| Crystal | Space group | System | Method | Remark | Formation energy [eV] |
|---|---|---|---|---|---|
| tetragonal Ga1 Na1 Se2 | No. 140 | neutral gallium vacancy defect, 32-atom supercell, elemental reference states | PET-OMat-S (machine-learned potential) | - | 4.13 |
| monoclinic Cd1 Mg2 O5 Zn2 | No. 8 | neutral zinc vacancy defect (site 1 of 2), 30-atom supercell, elemental reference states | GGA-PBEsol | - | 5.95 |
| willemite-II trisilicon tetranitride | No. 220 | neutral hydrogen interstitial defect, Si-rich limit, 28-atom supercell | GGA-PBE | doubtful: it includes the strain energy of another functional's geometry | 3.29 |
| rhombohedral Al1 Ni2 O6 Sb1 | No. 146 | neutral nickel vacancy defect (site 1 of 2), 40-atom supercell, elemental reference states | GGA-PBE | - | 1.18 |
| MAX-phase niobium gallium carbide | - | neutral carbon vacancy defect, 32-atom supercell, elemental reference states | MACE-MPA-0 (machine-learned potential) | - | 2.36 |
| trigonal Al2 In1 Sb3 | No. 156 | neutral aluminum vacancy defect (site 2 of 2), 24-atom supercell, elemental reference states | GGA-PBEsol | doubtful | 2.21 |
| orthorhombic C1 Ge2 Si2 Sn1 | No. 44 | neutral silicon vacancy defect (next to 4 Ge), 30-atom supercell, elemental reference states | GGA-PBE | - | 0.09 |
| trigonal Mo1 Nb1 S2 Se2 | No. 156 | neutral niobium vacancy defect, 24-atom supercell, elemental reference states | PET-OMat-S (machine-learned potential) | doubtful: it includes the strain energy of another functional's geometry | 4.39 |
| trigonal Al1 N3 Sc1 Y1 | No. 156 | neutral yttrium vacancy defect, 24-atom supercell, elemental reference states | LDA | doubtful: it includes the strain energy of another functional's geometry | 8.50 |
| orthorhombic ordered In0.25Al0.75Sb | No. 25 | neutral lithium interstitial defect, 32-atom supercell, elemental reference states | MACE-MPA-0 (machine-learned potential) | - | -0.21 |
| CuPt-ordered InAlP2 | R3m | neutral Al vacancy, 28-atom cell, from the pure elements | GGA-PBEsol | - | 3.68 |
| bilayer iridate Sr3Ir2O7 | No. 68 | neutral strontium vacancy defect (8-fold site), 48-atom supercell, elemental reference states | GGA-PBEsol | - | 5.88 |
| orthorhombic Ge1 Si5 | No. 44 | neutral germanium self-interstitial, Ge-rich limit, 30-atom supercell | TPSS | doubtful: it includes the strain energy of another functional's geometry | 3.88 |
| cubic Au4 Bi1 Pb1 | No. 216 | neutral lead vacancy defect, 24-atom supercell, elemental reference states | GGA-PBE | - | 0.87 |
| trigonal Ge1 Si11 | No. 156 | neutral germanium self-interstitial, Si-rich limit, 48-atom supercell | GGA-PBE | doubtful: it includes the strain energy of another functional's geometry | 2.72 |
| orthorhombic Al1 In1 N6 Sc4 | No. 65 | neutral nitrogen vacancy defect (site 1 of 4), 24-atom supercell, elemental reference states | WC | doubtful: it includes the strain energy of another functional's geometry | 2.07 |